Calculated properties

Task: estimate the CHGNet 0.3.0 (machine-learned potential) result for orthorhombic Ni3Co3Ga2 (Pmmm) (+2.4% biaxial strain parallel to (001)).
Answer: V/N 11.6 Å^3/atom